formula & space group & method & DD-r²SCANH direct–fundamental gap difference Eg,dir − Eg [eV] \\
\hline
LiInO2 & Pnma & DD-r2SCANH with spin-orbit coupling & 0.01 \\
SrYGaGeO6 & Pc & DD-r2SCANH with spin-orbit coupling & 0.05 \\
PbTi3O7 & P21/m & DD-r2SCANH with spin-orbit coupling & 0.36 \\
TlInSe2 & I-42d & DD-r2SCANH with spin-orbit coupling & 0.21 \\
Ca3(PO4)2 & P21/c & DD-r2SCANH & 0.06 \\
Bi2Sn2O7 & Cc & DD-r2SCANH with spin-orbit coupling & 0.03 \\
V2W2O11 & R-3m & DD-r2SCANH with spin-orbit coupling & 0.01 \\
Cu2GaAlTe4 & I-4 & DD-r2SCANH with spin-orbit coupling & 0.12 \\
Ca6Cd2As2S5 & R-3m & DD-r2SCANH with spin-orbit coupling & 0.68 \\
MgZr2O5 & Cmcm & DD-r2SCANH with spin-orbit coupling & 0.13 \\
SrHfGe2O7 & C2 & DD-r2SCANH with spin-orbit coupling & 0.00 \\
Ba2PdO3 & Immm & DD-r2SCANH with spin-orbit coupling & 0.47 \\
CuBeGaSe3 & P2_1 & DD-r2SCANH with spin-orbit coupling & 0.07 \\
LuHf2ZrN5 & Cmc21 & DD-r2SCANH with spin-orbit coupling & 0.30 \\
fluor-topaz (Al2SiO4F2) & - & DD-r2SCANH & 0.00 \\
Cd2SF2 & P-3m1 & DD-r2SCANH with spin-orbit coupling & 0.02 \\